DFT results

Crystal	Space group	Theory	Remark	Total-energy difference E − E_P42/nmc [meV atom⁻¹]
tetragonal zirconium disulfide	I4_1/amd	r2SCAN meta-GGA	-	-128.4
rutile-type zirconium dioxide	-	r2SCAN meta-GGA	doubtful: it includes the strain energy of another functional's geometry	33.02